| Compound | System | Theory | Remark | Thermodynamic charge-state transition energy (+1/-1) measured from the valence band top of amorphous HfO2 [eV] |
|---|---|---|---|---|
| an O vacancy with added H near the interface of amorphous HfO2 on amorphous SiO2 | 2.7 Å into the amorphous HfO2 from interface 1 | HISS | one site in one model; the glass itself may hold the carrier; includes a wider rearrangement of the stack; the same calculation in HSE06 missed its lab check | 5.43 |